Calculated properties

compound	case	method	remark	result
TiN(001)–amorphous SiO2–TiN(001) junction with O added at an areal density of 1.7 nm⁻²	Si atom (bonded to 4 O at 1.60 to 1.63 Å; 4.6 Å into the amorphous SiO2 from the electrode's outer plane) in a stack	r2SCAN ΔSCF	atoms' shifts narrowly missed their lab check; one small model of the interface; the oxide's binding energies are probably too high	BE(Si 2p) from the Fermi level after calibration against a single measured line 103.88 eV
amorphous In-Ga-Zn-O (In:Ga:Zn = 10:1:1)	H atom (of a hydroxyl; nearest O at 0.967 and 2.25 Å; its O has In at 2.24 Å (which has 6 O), In at 2.40 Å (6 O), In at 2.44 Å (6 O)) at an O vacancy holding two H (charge +2; as one H on metal and a hydroxyl; the missing O was bonded to 4 In; nearest metals In at 2.1 Å, In at 2.2 Å, In at 2.3 Å, In at 2.3 Å and In at 3.4 Å)	DFT-r2SCAN	such values missed their lab check, which had only other elements; a learned potential made the glass	nuclear quadrupole coupling constant C_Q of ²H 0.301 MHz; EFG asymmetry parameter η 0.05